Computed values

Task: estimate the SevenNet-0 (machine-learned potential) result for Ni5Ga2Si(100) surface in #139 (d_slab = 3.6 Å).
Answer: surface energy σ 1.45 J m⁻²

Task: estimate the HSEsol result for Cu2GeSe3 in Cmc21.
Answer: calculated band gap Eg 0.84 eV
Experiment gives Cu2GeSe3 (monoclinic) a band gap of 0.78 eV.

Task: estimate the PBEsol result for a neutral missing Sc atom in ScTiPd2 in #123 (32-atom simulation cell, with respect to the elemental phases).
Answer: ΔEf 1.84 eV

Q: What does r2SCAN give for the (010) facet of barium metavanadate (BaV2O6) in #12 (d_slab = 3.7 Å)?
A: The surface energy σ is 0.30 J m⁻².

Q: What does r²SCAN+D4 give for neutral antisite Si on the P sublattice in BSiPN4 in #146 (calculated in a cell of 49 atoms)?
A: The calculated maximum gap around the Fermi energy is 4.811 eV and the calculated energy gap between occupied and unoccupied states is 0.000 eV.

Q: What does PBEsol give for a neutral Te-on-Hg antisite in RbHg2InTe4 in I222 (32-atom cell, from the pure elements) (remark: doubtful)?
A: The ΔEf is 0.94 eV.

Q: What does HSE06 give for La2RhPtP2(11-20) surface in #187 (d_slab = 6.2 Å) (remark: doubtful: it includes the strain energy of another functional's geometry)?
A: The surface energy σ is 1.38 J m⁻².

Task: estimate the PBEsol result for Sc3Zr(110) surface in #123 (d_slab = 4.5 Å).
Answer: surface energy σ 1.25 J m⁻²

Task: estimate the r2SCAN result for MnCo(100) surface in #51 (d_slab = 7.8 Å).
Answer: work function φ 5.29 eV

Task: estimate the GAM result for As substituting for N in In4NP3 in Amm2 (1 in 4).
Answer: calculated energy gap between occupied and unoccupied states 0.000 eV

Task: estimate the r2SCAN result for a neutral missing Hf atom in Cr4Hf2Ge5 in #72 (44-atom simulation cell, with respect to the elemental phases) (remark: doubtful).
Answer: ΔEf -0.79 eV

Task: estimate the MACE-MPA-0 (machine-learned potential) result for Ni2In2Bi in #156.
Answer: C44 26.91 GPa, νH 0.340, aggregate compressional wave velocity VP 3.369 km/s, transverse acoustic velocity vT in polycrystalline form 1.657 km/s and Debye temperature (elastic) 203.9 K